| crystal | system | theory | remark | result | measured |
|---|---|---|---|---|---|
| tetragonal Ga<sub>2</sub>AsP(100) [zincblende (110)] covered by cubic AlAs(110), coincidence cell 3 | - | r2SCAN+rVV10 | this method missed its lab check | valence band offset E<sub>v</sub>(film) − E<sub>v</sub>(substrate) -0.33 eV; conduction band offset E<sub>c</sub>(film) − E<sub>c</sub>(substrate) -0.05 eV | - |
| Sc<sub>2</sub>Sb in contact with ZnO(0001) | - | r2SCAN with HSE06 band edges | this method failed its lab check | Schottky barrier height for electrons -0.83 eV; Schottky barrier height for holes 3.33 eV | - |
| trigonal La<sub>2</sub>O<sub>3</sub>(0001)/wurtzite-stannite Cu<sub>2</sub>MgSiSe<sub>4</sub>(010) | - | r2SCAN+rVV10 | - | work of separation 0.79 J/m2; minimum interfacial distance 2.00 Å; interface dipole potential -1.12 eV | - |
| P63/mmc Zr(0001) on I-42m Cu2WS4(001) | - | r2SCAN+rVV10 with HSE06 band edges | this method failed a lab check: a barrier's change between two metals on one substrate | Schottky barrier height for electrons 0.82 eV; Schottky barrier height for holes 1.48 eV | - |
| amorphous Zr0.9Sn0.1O2 on 4H-SiC | - | DFT (r2SCAN) | a learned potential made the glass | density of the insulating layer 5.399 g/cm^3; relative permittivity of the insulating film at optical frequencies 4.476 | - |
| Sn(100)–β-silicon nitride-type Si<sub>3</sub>N<sub>4</sub>(0001) interface | - | r2SCAN+rVV10 with HSE06 band edges | - | Schottky barrier height for electrons 3.79 eV | - |
| rhombohedral MgTiO<sub>3</sub>(0001) covered by cubic GaSb(111)A | - | r2SCAN+rVV10 with HSE06 band edges | - | valence band offset E<sub>v</sub>(film) − E<sub>v</sub>(substrate) 4.51 eV; conduction band offset E<sub>c</sub>(film) − E<sub>c</sub>(substrate) -0.14 eV | - |
| cubic BN(110) covered by chalcopyrite ZnSnSb<sub>2</sub>(110) | - | r2SCAN+rVV10 with HSE06 band edges | - | valence band offset E<sub>v</sub>(film) − E<sub>v</sub>(substrate) 2.85 eV; conduction band offset E<sub>c</sub>(film) − E<sub>c</sub>(substrate) -2.58 eV | - |
| Er<sub>3</sub>Si<sub>5</sub> in contact with GaN(0001) | - | r2SCAN with HSE06 band edges | this method failed its lab check; 4f levels left out | Schottky barrier height for electrons 0.30 eV; Schottky barrier height for holes 2.85 eV | - |
| ML MoS<sub>2</sub>/TiTe<sub>2</sub> | - | r2SCAN+rVV10 | - | energy per unit area to separate the interface into unrelaxed slabs 0.276 J/m2; interlayer distance 3.538 Å; WF of the contact 5.027 eV; change in vacuum level upon adsorption of the 2D material 0.018 eV | - |
| K(110)–TaB(101) interface | - | r2SCAN+rVV10 | - | work of separation 1.00 J/m2; work of adhesion (capped at twice the metal surface energy) 0.26 J/m2; wetting angle 0 deg; interfacial distance 2.59 Å | - |
| orthorhombic GeS(100)/cubic BaF<sub>2</sub>(111) | - | r2SCAN+rVV10 | - | work of separation 0.30 J/m2; minimum interfacial distance 2.65 Å; interface dipole potential 0.41 eV | - |
| Rh in contact with O-terminated diamond(100) | - | r2SCAN with HSE06 band edges | this method failed its lab check | Schottky barrier height for electrons 1.91 eV; Schottky barrier height for holes 3.39 eV | - |
| Cr in contact with In<sub>2</sub>AsP(110) | - | DFT (r2SCAN) | - | γ<sub>int</sub> 1.25 J/m2 | - |
| film of cubic Ni<sub>3</sub>Ge(110) on matlockite-type PbBrF(001) | - | r2SCAN+rVV10 with HSE06 band edges | this method failed a lab check: a barrier's change between two metals on one substrate | Schottky barrier height for holes 2.75 eV | - |
| hexagonal TaB<sub>2</sub>(0001)/InSe(0001) (P6<sub>3</sub>/mmc) | - | r2SCAN+rVV10 | this method failed a lab check: work of separation | work of separation 1.87 J/m2 | - |
| I41/amd HfSiO4(110) on Fm-3m TiC(100) | - | r2SCAN+rVV10 | an idealized interface; this method failed its lab check | frozen-ion inverse interfacial capacitance 2.7 m²/F; ΔEOT in the optical (ion-clamped) limit 0.9 Å | - |
| tetragonal GeO<sub>2</sub>(100) covered by orthorhombic Te<sub>2</sub>SO<sub>7</sub>(010) | - | r2SCAN+rVV10 with HSE06 band edges | - | valence band offset E<sub>v</sub>(film) − E<sub>v</sub>(substrate) -0.94 eV; conduction band offset E<sub>c</sub>(film) − E<sub>c</sub>(substrate) 0.13 eV | - |
| P63/mmc Nd(0001) on Pbcn AlTaO4(010) | - | r2SCAN+rVV10 with HSE06 band edges | this method failed a lab check: a barrier's change between two metals on one substrate; 4f levels left out | Schottky barrier height for electrons 0.33 eV; Schottky barrier height for holes 4.65 eV | - |
| orthorhombic Sb<sub>2</sub>S<sub>3</sub>(100)/tetragonal InGaAs<sub>2</sub>(001) [zincblende (100)] | - | r2SCAN+rVV10 | - | work of separation 0.33 J/m2; minimum interfacial distance 2.67 Å; interface dipole potential -0.31 eV | - |
| Ge<sub>0.7</sub>B<sub>0.3</sub>O<sub>1.85</sub>–Si interface | - | dielectric-dependent PBE0 | a learned potential made the glass; this method failed its lab check | theoretical E<sub>g</sub> of the dielectric 7.677 eV | - |
| P-3m1 HfS2(0001) on C2/c Lu2SiO5(20-1) | - | r2SCAN+rVV10 | - | work of separation 0.65 J/m2; minimum interfacial distance 2.06 Å; interface dipole potential 0.70 eV | - |
| cubic MgAu(110)/hexagonal AlN(10-10) | - | r2SCAN+rVV10 | - | minimum interfacial distance 2.14 Å; interface dipole potential -0.12 eV | - |
| hexagonal Zr<sub>3</sub>Al<sub>3</sub>C<sub>5</sub>(0001)/cubic Rb<sub>2</sub>SnCl<sub>6</sub>(111) | - | r2SCAN+rVV10 | - | minimum interfacial distance 2.17 Å; interface dipole potential -1.00 eV | - |
| Mg(0001) on Al2O3(0001) (corundum structure) | - | r2SCAN+rVV10 with HSE06 band edges | - | Schottky barrier height for electrons 3.85 eV | Mg on Al2O3 (amorphous): Schottky barrier for electrons 2.6 eV (ALD film on (100) Si, not crystallized, internal photoemission) |
| Nb2Se on Ge(111) | - | r2SCAN with HSE06 band edges | this method failed its lab check | Schottky barrier height for electrons 0.71 eV; Schottky barrier height for holes -0.06 eV | - |
| 2D heterostructure MoTeS/WTeSe | - | r2SCAN+rVV10 with HSE06 band edges | - | conduction band offset E<sub>c</sub>(top layer) − E<sub>c</sub>(bottom layer) -0.773 eV | - |
| CoSi<sub>2</sub>(001) film on Si<sub>0.5</sub>Ge<sub>0.5</sub>(001) substrate, Pt on the Co site at the interface | 1.62×10¹⁴ per cm² | DFT (r2SCAN) | the contact is strongly strained; an idealized interface; this method failed its lab check | segregation energy from bulk CoSi<sub>2</sub> 0.21 eV | - |
| ML α-In<sub>2</sub>Se<sub>3</sub> (octahedral In down)/Ti(11-20) | - | r2SCAN+rVV10 with HSE06 band edges | the sheet didn't stay whole; this method failed a lab check: a barrier's change between two contacts, against spectra | Schottky barrier height for electrons -0.15 eV; Schottky barrier height for holes 1.688 eV | - |
| I4/mmm In(101) on I-42d CuInSe2(101) | - | r2SCAN+rVV10 | - | minimum interfacial distance 2.77 Å; interface dipole potential -0.91 eV | - |
| VPd<sub>3</sub> in contact with GaN(10-10) | - | DFT (r2SCAN) | - | γ<sub>int</sub> 1.24 J/m2 | - |
| anti-bixbyite Mg<sub>3</sub>P<sub>2</sub>(110) covered by orthorhombic Pb<sub>3</sub>O<sub>4</sub>(100) | - | r2SCAN+rVV10 with HSE06 band edges | - | valence band offset E<sub>v</sub>(film) − E<sub>v</sub>(substrate) -1.14 eV; conduction band offset E<sub>c</sub>(film) − E<sub>c</sub>(substrate) -1.63 eV | - |